## α-cristobalite SiO2(101) surface with 4.9 single silanol groups per nm², band of the Si-O stretch of O bonded to Hf and Si (mixed with the Hf-O stretch of O bonded to Hf and Si; one mode per cell) at the reacting site after the step O-H* + Hf(MeCp)2Me(OMe) → O-Hf(MeCp)Me(OMe)* + MeCpH, simulation cell of 1.6 nm²
r2SCAN+rVV10 results
remark: not checked against measurements; the product may have lower forms
infrared intensity (per cell, field normal to the surface): 390 km/mol